Computed values

At the mBEEF level, trigonal AlGaAsSb in P3m1 (-1.2% biaxial strain in the (0001) plane) shows an E(ε) − E(0) of 4.112 meV per atom and an average in-plane stress (tensile positive) of -2.388 GPa.

At the LDA level, monoclinic ZnCd3S3Te in Pm (-0.5% biaxial strain in the (010) plane) shows an E(ε) − E(0) of 0.339 meV per atom and an average in-plane stress (tensile positive) of -0.443 GPa.

According to vdW-DF-cx, AlN in F-43m (+1.12% shear strain between [110] and [001]) has an E(ε) − E(0) of 0.739 meV per atom and a σ_shear of 1.996 GPa.

At the r2SCAN level, orthorhombic HgZnS2 in Pmn21 (-1.5% biaxial strain in the (001) plane) shows an E(ε) − E(0) of 2.198 meV per atom and an average in-plane stress (tensile positive) of -0.689 GPa.

According to r2SCAN+D3(BJ), 1T-HfSe2 in P-3m1 (-2.4% uniaxial strain along [11-20]) has an E(ε) − E(0) of 5.867 meV per atom and a uniaxial stress (tension positive) of -3.112 GPa.

At the PET-OMat-S (machine-learned potential) level, rhombohedral Al3RhS6 in R-3 (-0.8% uniaxial strain along [0001]) shows an E(ε) − E(0) of 0.377 meV per atom and a uniaxial stress (tension positive) of -0.879 GPa.

According to Stillinger-Weber (force field), zinc-blende ZnS in F-43m (+0.5% biaxial strain in the (111) plane) has an E(ε) − E(0) of 0.301 meV per atom and an average in-plane stress (tensile positive) of 0.477 GPa.

According to PET-OMat-S+D3(BJ) (machine-learned potential), PtO2 in P63mc (+1% biaxial strain in the (0001) plane) has an E(ε) − E(0) of 3.055 meV per atom and an average in-plane stress (tensile positive) of 4.096 GPa.

At the r2SCAN level, tetragonal AlAgSiSe4 in I-4 (+2% uniaxial strain along [001]) shows an E(ε) − E(0) of 0.821 meV per atom and a uniaxial stress (tension positive) of 0.557 GPa.

According to MS-B86bl, rhombohedral BiLu2SbO6 in R3 (+0.5% biaxial strain in the (0001) plane) (remark: doubtful) has an E(ε) − E(0) of 0.418 meV per atom and an average in-plane stress (tensile positive) of 0.984 GPa.

At the PBEsol level, trigonal Cd2MgS2Te in P3m1 (+1.5% biaxial strain in the (0001) plane) shows an E(ε) − E(0) of 2.947 meV per atom and an average in-plane stress (tensile positive) of 1.268 GPa.

According to PBEsol, rhombohedral Hg2Mg2Se3Te in R3m (-1% biaxial strain in the (11-20) plane) has an E(ε) − E(0) of 1.187 meV per atom and an average in-plane stress (tensile positive) of -0.659 GPa.